First-principles data

Crystal	Case	Theory	Remark	Result
clean ruthenium (0001) surface	reaction [C4H7O]* + HfCp(NMe2)3 → NMe2* + [C4H7O]Hf(C5H5)(NMe2)2* (HfCp(NMe2)3 = (cyclopentadienyl)tris(dimethylamido)hafnium) at a full inhibitor layer of butanal (bound by butanal → C4H7O* + ½ H2; 3.8 per nm²), less one molecule per cell,, 1.57 nm² surface unit cell	r²SCAN+rVV10	not checked against measurements	E(adsorbed products) − E(separated reactants) -1.42 eV
surface reaction CH3CCH_ads → CH3CC_ads + H_ads on single-crystal Mo(321)	-	r²SCAN+rVV10//rev-vdW-DF2	not checked against measurements	ΔE_rxn (species adsorbed separately) -0.40 eV